At the GFN1-xTB (tight binding) level, tetragonal Cu2CdI4 (I-42m) shows a bulk modulus of 20 GPa.

According to BLYP, Ba2HgP2 (I4/mmm) (remark: without LO-TO splitting) has a top optical phonon of 304 cm⁻¹.

At the DFT (r2SCAN) level, Sr2CuZn (Amm2) (on the lattice of Sr2IrZn) shows an electron-phonon coupling constant λ of 0.294 and an electrons' mean free path at 300 K of 9.038 nm.

At the DFT (r2SCAN) level, MgCdGe2As4 (I-4) shows an energy of formation of -0.26 eV per atom.